DFT-LDA gives PPd3 (space group Pnma) (under uniaxial strain of +1.6% in the [010] direction) an electronic density of states near the Fermi level (within about 0.4 eV) of 0.389 states/eV per atom.
LDA+U predicts that HfS4Sn (space group P-3m1) has a calculated energy band gap of 0.71 eV.